DFT results

Q: What does HSE06 (partly with r2SCAN force constants) + T-matrix and Boltzmann transport give for a carbon-on-zinc substitution (CZn) in zinc telluride (ZnTe) (F-43m, cubic) (neutral, 1e20 defects/cm³) (remark: the same calculation in r2SCAN missed its lab check; from a small supercell, whose images affect the defect strongly)?
A: The average phonon-defect scattering rate at 0.5 THz due to the mass difference only is 0.016 ns⁻¹, the average phonon-defect scattering rate at 1 THz due to the mass difference only is 0.36 ns⁻¹, the average phonon-defect scattering rate at 1.5 THz due to the mass difference only is 4.0 ns⁻¹ and the average phonon-defect scattering rate at 2 THz due to the mass difference only is 19 ns⁻¹.

Task: estimate the PBEsol (partly with r2SCAN force constants) + T-matrix and Boltzmann transport result for a palladium-on-carbon substitution (PdC) in 4H-silicon carbide (4H polytype, hexagonal (h) C site, neutral, 1e20 defects/cm³) (remark: the same calculation in r2SCAN missed its lab check; from a small supercell, whose images affect the defect strongly).
Answer: average phonon-defect scattering rate at 2 THz due to the mass difference only 1.2 ns⁻¹, average phonon-defect scattering rate at 3 THz due to the mass difference only 9.4 ns⁻¹, average phonon-defect scattering rate at 4 THz due to the mass difference only 66 ns⁻¹, average phonon-defect scattering rate at 6 THz due to the mass difference only 260 ns⁻¹, average phonon-defect scattering rate at 8 THz due to the mass difference only 74 ns⁻¹ and average phonon-defect scattering rate at 12 THz due to the mass difference only 80 ns⁻¹

Task: estimate the r2SCAN + T-matrix and Boltzmann transport result for O on Sb's site in AlSb (F-43m) (charge +1, O relaxed off the site, no free-carrier scattering, 1e20 defects/cm³) (remark: this method missed its lab check on dopants that give free carriers).
Answer: average phonon-defect scattering rate at 0.5 THz due to the mass difference only 0.048 ns⁻¹, average phonon-defect scattering rate at 1 THz due to the mass difference only 0.76 ns⁻¹, average phonon-defect scattering rate at 1.5 THz due to the mass difference only 4.5 ns⁻¹, average phonon-defect scattering rate at 2 THz due to the mass difference only 17 ns⁻¹ and average phonon-defect scattering rate at 3 THz due to the mass difference only 78 ns⁻¹

Q: What does HSE06 (partly with r2SCAN force constants) + T-matrix and Boltzmann transport give for Ce on Al's site in wurtzite AlN (P63mc) (neutral, 1 unpaired electron, 1e20 defects/cm³) (remark: the same calculation in r2SCAN missed its lab check; leaves out scattering by the defect's spin or reorientation)?
A: The average phonon-defect scattering rate at 2 THz due to the mass difference only is 3.2 ns⁻¹, the average phonon-defect scattering rate at 3 THz due to the mass difference only is 35 ns⁻¹, the average phonon-defect scattering rate at 4 THz due to the mass difference only is 350 ns⁻¹, the average phonon-defect scattering rate at 6 THz due to the mass difference only is 110 ns⁻¹, the average phonon-defect scattering rate at 8 THz due to the mass difference only is 59 ns⁻¹ and the average phonon-defect scattering rate at 12 THz due to the mass difference only is 72 ns⁻¹.